compound & symmetry & system & method & remark & theoretical band gap [eV] \\
\hline
BaMnIrAs2 & I-4m2 & (100) surface, 3.9 Å film & hybrid DFT (HSE06) & not the ground state & 0.0 \\
(010)-oriented Ta$_2$Rh$_3$ surface & No. 43 & film thickness 6.6 Å & DFT-LDA & - & 0.0 \\
Sc4NiCu3 & P4/mmm & (110) surface, 6.7 Å film & hybrid DFT (HSE06) & - & 0.0 \\
Y$_5$Rh$_2$O$_{12}$ & No. 12 & - & hybrid DFT (HSE06) & doubtful & 0.5 \\
(100)-oriented W$_3$Mo surface & No. 139 & film thickness 8.9 Å & hybrid DFT (HSE06) & - & 0.0 \\
Mn$_2$FeSn & No. 216 & - & HISS & - & 0.0 \\
Pt4CuGa & C2/m & (100) surface, 16.5 Å film & hybrid DFT (HSE06) & - & 0.0 \\
(010)-oriented CaNbBi$_2$O$_8$ surface & No. 65 & film thickness 10.7 Å & vdW-DF-cx & - & 0.0 \\
(101)-oriented Al$_2$TeSe$_4$ surface & No. 87 & film thickness 9.7 Å & HSEsol & - & 2.3 \\
HfTaCN & P3m1 & (11-20) surface, 9.3 Å film & hybrid DFT (HSE06) & - & 0.0 \\
(100)-oriented BaPd$_2$InGe surface & No. 129 & film thickness 9.0 Å & DFT (r2SCAN) & - & 0.0 \\
Ba$_5$Sr$_3$Ca$_2$Zn$_2$ & No. 44 & - & MS-B86bl & - & 0.0 \\